First-principles data

When dissociation of adsorbed Rh(CF3C(O)CC(CF3)O)(CO)2 into adsorbed Rh(CO)2 and adsorbed CF3C(O)CC(CF3)O on Rh(211) is calculated with harmonic transition-state theory on r²SCAN+rVV10//rev-vdW-DF2 (remark: the same calculation in rev-vdW-DF2 missed its lab check on barriers; the barrier may be too low, as DFT didn't follow the whole path; the slab's lower magnetic state isn't used), the log10 of the forward rate constant in s⁻¹ (200 °C) is 5.8, the log10 of the forward rate constant in s⁻¹ (300 °C) is 7.1, the log10 of the forward rate constant in s⁻¹ (400 °C) is 8.0 and the log10 of the backward rate constant in s⁻¹ (300 °C, per site at unit coverages) is 5.2. When Si2H6* → SiH3SiH2* + H* on Si-terminated CoSi2(111) with 2.7 Cp nm⁻² preadsorbed (1.49 nm² cell) is calculated with harmonic transition-state theory on RPBE//rev-vdW-DF2 (remark: the barrier may be far too high, as the path may not begin at the reactant's lowest pose; the layer rearranges into a higher form than its reference, and a lower one may exist; the search may have missed a lower arrangement of the layer; DFT didn't follow the whole path; the reactant is unbound in this method, so this means little), the log10 of the forward rate constant in s⁻¹ (200 °C) is 5.0, the log10 of the forward rate constant in s⁻¹ (300 °C) is 6.2 and the log10 of the forward rate constant in s⁻¹ (400 °C) is 7.0. We ran harmonic transition-state theory on optB88-vdW//rev-vdW-DF2 on the dissociation of adsorbed HF into adsorbed F and H on Al/Ru-terminated RuAl(110) (remark: the same calculation in rev-vdW-DF2 missed its lab check on barriers) and found that its log10 of the forward rate constant in s⁻¹ (200 °C) is 10.7, its log10 of the forward rate constant in s⁻¹ (300 °C) is 10.9, its log10 of the forward rate constant in s⁻¹ (400 °C) is 11.0, its log10 of the backward rate constant in s⁻¹ (300 °C, per site at unit coverages) is 0.1 and its log10 of the reaction probability per collision from the gas (300 °C) is -0.8. When the reaction CH3OH* → CH3* + OH* on Ru(0001) precovered with 5.9 CH3 per nm² (1.02 nm² cell) is calculated with harmonic transition-state theory on RPBE//rev-vdW-DF2 (remark: the reactant is unbound in this method, so this means little), the log10 of the forward rate constant in s⁻¹ (200 °C) is -0.3, the log10 of the forward rate constant in s⁻¹ (300 °C) is 2.2 and the log10 of the forward rate constant in s⁻¹ (400 °C) is 4.0.